CaMg2CrN4 in Pmn21, holes | r2SCAN+SOC | absolute Seebeck coefficient S(T = 600 K) at doping level N = 1e+18 cm⁻³: 798 μV/K | absolute Seebeck coefficient S(T = 600 K) at doping level N = 1e+19 cm⁻³: 600 μV/K | absolute Seebeck coefficient S(T = 600 K) at doping level N = 1e+20 cm⁻³: 402 μV/K | absolute Seebeck coefficient S(T = 600 K) at doping level N = 1e+21 cm⁻³: 210 μV/K
Sc2S3 (scandium sesquisulfide) in C2/m, No. 12, temperature: 300 K | r²SCAN | median mean free path of heat-carrying phonons: 31 nm | thermal-conductivity-weighted median phonon group velocity: 3.3 km s⁻¹ | median lifetime of heat-carrying phonons: 8.5 ps
NaHoP2O7 in P21/c, at 300 K | r²SCAN | κ_L along a: 1.1 W/m·K | lattice thermal conductivity along the b axis: 1.2 W/m·K | lattice thermal conductivity κ_l in the c direction: 1.4 W/m·K
Ag3TaTe2Se2 in Cmm2 | r2SCAN+rVV10 | F_vib including zero-point energy at 50 K: 21 meV/atom | F_vib including zero-point energy at 100 K: 13 meV/atom | F_vib including zero-point energy at 200 K: -16 meV/atom | F_vib including zero-point energy at 298 K: -56 meV/atom | F_vib including zero-point energy at 600 K: -223 meV/atom | F_vib including zero-point energy at 1000 K: -504 meV/atom
CuIn5Se8 in P-42m, No. 111 | r2SCAN and r2SCAN+rVV10 | high-frequency dielectric constant ε_∞: 8.17 | phonon contribution to the static permittivity: 3.71 | optical refractive index: 2.86 | birefringence Δn: 0.042 | normal-incidence reflectivity from ε_∞: 0.232 | optical polarizability: 64.7 Å³ per formula unit
NiSbF5 in P-1, No. 2 | r2SCAN+U and HSE06 | high-frequency dielectric constant ε_∞: 2.59 | phonon contribution to the static permittivity: 8.62 | optical refractive index: 1.61 | birefringence Δn: 0.142 | normal-incidence reflectivity from ε_∞: 0.055 | optical polarizability: 8.10 Å³ per formula unit
Ca2Sb2O2Se3 in C2/m, No. 12 | r²SCAN | frequency of the most intense IR-active phonon: 36 cm⁻¹ | integrated molar absorption coefficient of the strongest IR band: 2094 km/mol | sum of IR intensities: 6997 km/mol | maximum polar LO phonon wavenumber: 619 cm⁻¹
As2Te2O9 in Cc, No. 9 | r²SCAN (remark: signs depend on the cell's orientation) | Pockels coefficient r11: -0.72 pm/V | Pockels coefficient r13: 0.50 pm/V | Pockels coefficient r51: -0.49 pm/V | Pockels coefficient r42: -0.07 pm/V
CaCuScSeS2 in Cmcm, No. 63, free carriers (electrons) | r2SCAN+SOC (remark: The undoped crystal's own electrons and holes change the coefficient by 10 μV/K or more up to 10¹⁸ per cm³ at 900 K, and the second set's often at heavier doping and lower temperature too. Those values hang on the gap, and on giving electrons and holes the same relaxation time. r2SCAN usually makes a gap too narrow. HSE06 gives these bands a gap of 1.64 eV) | absolute Seebeck coefficient S(T = 600 K) at doping level N = 1e+18 cm⁻³: -619 μV/K | absolute Seebeck coefficient S(T = 600 K) at doping level N = 1e+19 cm⁻³: -422 μV/K | absolute Seebeck coefficient S(T = 600 K) at doping level N = 1e+20 cm⁻³: -231 μV/K | absolute Seebeck coefficient S(T = 600 K) at doping level N = 1e+21 cm⁻³: -83 μV/K
Ba2MgGe2O7 in P-421m, No. 113, temperature: 300 K | r²SCAN | single-grain lattice thermal conductivity κ_l (a axis, 100 nm grain): 1.9 W/m·K | lattice thermal conductivity along the b axis within a single 100 nm grain: 1.9 W/m·K | grain-interior phonon thermal conductivity parallel to c at 100 nm grain size: 1.6 W/m·K
Ag2ZnGeTe4 in I-4, No. 82 | r2SCAN+SOC (remark: The undoped crystal's own electrons and holes change the coefficient by 10 μV/K or more up to 10¹⁹ per cm³ at 600 K and up to 10¹⁹ at 900 K, and the second set's often at heavier doping and lower temperature too. Those values, of which some even have their sign reversed, hang on the gap, and on giving electrons and holes the same relaxation time. r2SCAN usually makes a gap too narrow. HSE06 gives these bands a gap of 0.72 eV) | intrinsic S at T = 300 K (DOS scattering model): -426 μV/K | intrinsic S at T = 600 K (DOS scattering model): -190 μV/K | intrinsic S at T = 900 K (DOS scattering model): -106 μV/K
Ba6Ge2NF in P21/c, No. 14 | r2SCAN+SOC (remark: The undoped crystal's own electrons and holes change the coefficient by 10 μV/K or more up to 10¹⁸ per cm³ at 600 K and up to 10¹⁹ at 900 K, and the second set's often at heavier doping and lower temperature too. Those values hang on the gap, and on giving electrons and holes the same relaxation time. r2SCAN usually makes a gap too narrow. HSE06 gives these bands a gap of 0.78 eV) | number density of carriers of each sign without doping at 300 K: 2.5e+14 cm⁻³ | number density of carriers of each sign without doping at 600 K: 3.1e+17 cm⁻³ | number density of carriers of each sign without doping at 900 K: 4.9e+18 cm⁻³
InTe (indium(II) telluride) in R-3m, No. 166, free carriers (electrons) | HSE06+SOC | max. power factor/τ (T = 300 K): 8.4 ×10¹⁰ W/(m K² s) | max. power factor/τ (T = 600 K): 23 ×10¹⁰ W/(m K² s) | max. power factor/τ (T = 900 K): 40 ×10¹⁰ W/(m K² s)
cadmium thiochromite thiospinel | HSE | high-frequency dielectric constant ε_∞: 7.30 | optical refractive index: 2.70 | birefringence Δn: 0.000 | normal-incidence reflectivity from ε_∞: 0.211 | optical polarizability: 22.0 Å³ per formula unit; vs measured: electronic permittivity 7.84 (spinel, 300 K), refractive index 3.57 (polycrystal, at 633 nm, hot-pressed)
Ba2CaPd3O6 in Fmmm, holes | HSE06+SOC | max. power factor/τ (T = 300 K): 9.9 ×10¹⁰ W/(m K² s) | max. power factor/τ (T = 600 K): 10 ×10¹⁰ W/(m K² s) | max. power factor/τ (T = 900 K): 9.1 ×10¹⁰ W/(m K² s)
MgHgSe2 in Cm, No. 8 | r2SCAN and r2SCAN+rVV10 | RI for light linearly polarised in the direction θ = 31° (from z), φ = 0° (from x): 2.539 | RI for light linearly polarised in the direction θ = 59° (from z), φ = 180° (from x): 2.558 | n (E ∥ b): 2.642
Mg2ZnS3 in Cc, No. 9 | HSE | high-frequency dielectric constant ε_∞: 4.14 | optical refractive index: 2.03 | birefringence Δn: 0.011 | normal-incidence reflectivity from ε_∞: 0.116 | optical polarizability: 15.8 Å³ per formula unit
In2S3 in Imm2, holes | HSE06+SOC | absolute Seebeck coefficient S(T = 900 K) at doping level N = 1e+18 cm⁻³: 711 μV/K | absolute Seebeck coefficient S(T = 900 K) at doping level N = 1e+19 cm⁻³: 513 μV/K | absolute Seebeck coefficient S(T = 900 K) at doping level N = 1e+20 cm⁻³: 315 μV/K | absolute Seebeck coefficient S(T = 900 K) at doping level N = 1e+21 cm⁻³: 125 μV/K
NiO2 (nickel(IV) oxide) in P63mc, No. 186, temperature: 600 K | r2SCAN+U+rVV10 | percentage ratio of third-order to harmonic forces under classical thermal sampling: 16 | % of heat-carrying phonon scattering from 4ph processes: 8 | off-diagonal contribution to lattice thermal conductivity in percent: 0.00
BiScSe3 in P21/m, No. 11, temperature: 600 K | r2SCAN+rVV10 | median group speed of heat-carrying modes in the direction of poorest heat conduction: 1.0 km s⁻¹ | median relaxation time of heat-carrying phonons along the lowest-κ direction: 16 ps
Sc3As2 in Pnma, No. 62 | r²SCAN | u_rms(Sc) along a at 298 K: 0.079 Å | rms displacement u_rms of Sc along [010] at T = 298 K: 0.082 Å | root-mean-square displacement of scandium along the c axis at 298 K: 0.078 Å | u_rms(As) along a at 298 K: 0.082 Å | rms displacement u_rms of As along [010] at T = 298 K: 0.071 Å | root-mean-square displacement of arsenic along the c axis at 298 K: 0.077 Å
Pr2O2(CN2) in P-3m1, No. 164 | r²SCAN | root-mean-square displacement of nitrogen along the c axis at 298 K: 0.083 Å | square root of the mean-square displacement (MSD) of N along an axis normal to c at 298 K: 0.117 Å
BaAu2GeSe3S in P1, No. 1 | r2SCAN+rVV10 and r2SCAN | maximum energy harvesting figure of merit: 0.97 GPa
TlTbTe2 in R-3m, No. 166 | r2SCAN+rVV10 and r2SCAN | frequency of the most intense IR-active phonon: 106 cm⁻¹ | integrated molar absorption coefficient of the strongest IR band: 522 km/mol | sum of IR intensities: 771 km/mol | maximum polar LO phonon wavenumber: 161 cm⁻¹